First-principles data

| compound | system | theory | remark | result |
|---|---|---|---|---|
| Y2O3(111) (bixbyite, Ia-3, clean surface) | etch step *OH + *OH → *O + H2O(g) (H2O forming from OH and a neighbouring OH; once the site has reacted with 2 HCl), simulation box with 1.94 nm² in-plane area | r2SCAN+rVV10 | the initial surface may have a lower form; the saddle may be that of another motion | zero-point correction to the activation barrier 0.01 eV |
| Br-Si(100) surface (2×1, 1 Br on each dimer atom) | etch step (*Si)2SiBr2 + HF(g) → (*Si)SiBr2F + *SiH (HF breaking the Si-Si back bond; once the site has reacted with 1 Br2), simulation box with 1.18 nm² in-plane area | r2SCAN+rVV10 | includes the strain of a crowded layer; one ligand starts as a bridge to another atom | ZPE correction to the activation energy from the adsorbed state -0.10 eV; ΔE_ZPE of the transition state vs. separated reactants -0.06 eV; zero-point contribution to the adsorption energy of the reactant 0.04 eV; vibrational zero-point correction to the product energy with respect to the infinitely separated reactants 0.05 eV |
| bare (110) surface of In0.5Ga0.5As | etch step *In + *AsH2 + HF(g) → *In-F + AsH3(g) (HF turning AsH2 into AsH3, with its F going to In; once the site has reacted with 2 HF), simulation box with 1.46 nm² in-plane area | r2SCAN+rVV10 | the alloy is an ordered stand-in; the saddle covers only a later part of the step | ZPE correction to the activation energy from the adsorbed state -0.09 eV; ΔE_ZPE of the transition state vs. separated reactants -0.05 eV |
| β-Si3N4(0001) with 6.0 NH2 and 6.0 NH per nm² | reaction N-H* + AlHMe2 → N-AlMe2* + H2 (first ligand exchange), 1.50 nm² cell | r2SCAN+rVV10 | - | zero-point energy correction to the activation barrier from the adsorbed state -0.14 eV; change in zero-point energy from the separated reactants to the transition state -0.02 eV; zero-point vibrational energy (ZPVE) correction to the adsorption energy prior to reaction 0.11 eV; ZPE(separated products) − ZPE(separated reactants) -0.14 eV |
| α-quartz SiO2(0001) with 9.7 geminal silanols per nm² | etch step (*O)2SiF2 + HCl(g) + H2O(g) → (*O)SiClF2 + *OH + H2O(g) (HCl breaking the Si-O back bond, with H2O as the proton's relay), 1.44 nm² cell | r2SCAN+rVV10 | a proton is already shared or passed in the adsorbed state; the saddle covers only a later part of the step | ZPE correction to the activation energy from the adsorbed state 0.01 eV |
| hydroxylated β-Ga2O3(010), with 5.8 terminal OH and 5.8 bridging OH per nm² | reaction O-SnBr3* + H2O → O-SnBr2(OH)* + HBr (co-reactant's ligand exchange; following O-H* + SnBr4 → O-SnBr3* + HBr; the grafted Sn is bonded to one O and two OH of the surface), 1.37 nm² cell | r2SCAN+rVV10 | the saddle covers only part of the step | zero-point energy correction to the activation energy from the adsorbed state -0.06 eV; ΔE_ZPE of the TS with respect to the separated reactants 0.09 eV |
| otherwise clean Si0.5Ge0.5(001)-(2×1) coherently strained to Si (−2.0% strain) | reaction AsH2* → AsH* + H* (decomposition of an adsorbed fragment; the group's H moves to a surface Si atom that is two bonds from its site, and its As atom bonds to a surface Ge atom that is two bonds from its site) at the two atoms of one dimer (Si-AsH2 and Si-H), slab model with a 2.36 nm² lateral cell | r2SCAN+rVV10 | one random arrangement of the alloy; the reference surface relaxed to a lower form | zero-point correction to the activation barrier -0.10 eV |
| α-AlF3(01-12) at its sixfold site | ligand transfer F* + AlCl(CH3)2 → CH3* + AlFCl(CH3), which hands CH3 to a top Al atom (originally bonded to 6 F; already with 2 CH3 in place of as many F), 1.92 nm² cell | r2SCAN+rVV10 | other bonds change too | zero-point correction to the activation barrier from the adsorbed state 0.01 eV; ZPVE correction to the saddle-point energy relative to isolated reactants 0.04 eV; ΔE_ZPE for the reaction, from isolated reactants to isolated products 0.05 eV |